Calculated properties

When Ge(100)-(2×1) passivated with one H per dimer atom (two per dimer) at an adsorbed HCl coverage of 3.1 per nm² (1.28 nm² cell) is calculated with r²SCAN+rVV10 (remark: a rebuilt layer, which a real surface needn't reach; from a provisional projection), the ICOHP prior to modification, averaged over the intact Ge–Ge back bonds of a lifted surface Ge that ends up bound to 2 added Cl is -4.79 eV and the post-modification mean ICOHP of intact back-bonds to Ge, for lifted surface Ge bonded to 2 added Cl is -5.32 eV.